DFT results

Task: estimate the ωB97M-V//r²SCAN+rVV10 with a CCSD(T) cluster correction result for the reaction O-H* + Si(nPr)Cl3 → O-Si(nPr)Cl2* + HCl (first ligand exchange) on hydroxylated (101) surface of α-cristobalite SiO2, 4.9 OH nm⁻², all single silanols (1.63 nm² slab cell) (remark: not checked against measurements).
Answer: adsorption energy before reaction (negative if bound) -0.65 eV, reaction energy from separated reactants to separated products -0.59 eV, reaction energy to the adsorbed product state, referenced to the separated reactants, before desorption -1.03 eV and desorption energy of the gas-phase product 0.45 eV

Q: What does a mean-field microkinetic model on r²SCAN+rVV10//rev-vdW-DF2 (worse than guessing on published processes) give for thermally activated (plasma-free) ALD of MoSi2 on tetragonal MoSi2(112) with Si termination, exposures in the order MoO2Cl2, SiCl4, H2 (doses: 10 Pa for 2 s then 100 Pa for 10 s then 100 Pa for 10 s, with 5 s purges) (remark: this model missed its lab check; some by-products' volatility is assumed; saturation is unsure, as dense layers rebuild the surface; no growth of MoSi2, with solid SiO2 favoured; that may be false, as this functional puts deposition too far uphill)?
A: The net growth per cycle (GPC) of Mo at 200 °C is 0.00 atoms/nm², the net growth per cycle (GPC) of Si at 200 °C is 0.00 atoms/nm², the net growth per cycle (GPC) of Mo at 300 °C is 0.00 atoms/nm² and the net growth per cycle (GPC) of Si at 300 °C is 0.00 atoms/nm².

Q: What does r²SCAN give for a Ga atom (with a share of the trapped electrons; neighbours O at 1.91 and 1.98 Å; nearest metal Zn at 2.57 Å; 2.39 Å from the defect) at an O vacancy holding one H (charge -1; as H on metal; the missing O was bonded to 3 In and 1 Ga; nearest metals In at 2.1 Å, In at 2.3 Å, Ga at 2.4 Å, In at 2.6 Å and Ga at 3.7 Å) in InGaZnO4 with an amorphous structure (remark: not checked against measurements; a learned potential made the glass; metals trap two of the electrons, and in HSE06 such forms are almost never as stable as charge +1; without the cell's charged background, about 0.2 eV higher per unit of positive charge; with the core hole its sign may differ)?
A: The initial-state chemical shift of the Ga 1s binding energy from its mean in the defect-free film is 0.34 eV and the initial-state contribution to the Ga 1s binding energy shift, referenced to the same atom with no defect present is 0.02 eV.

Task: estimate the harmonic transition-state theory on rev-vdW-DF2 result for the reaction chain-C6* → CCCCC* + C* on Si-terminated IrSi(011) (axes b < a < c) (chain-C6: a chain of bare carbon atoms) (remark: this method missed its lab check on barriers).
Answer: log10 k_f(200 °C) in s⁻¹ -7.9, log10 k_f(300 °C) in s⁻¹ -4.3, log10 k_f(400 °C) in s⁻¹ -1.8 and log10 k_b (s⁻¹ per site, unit coverages) at 300 °C 5.5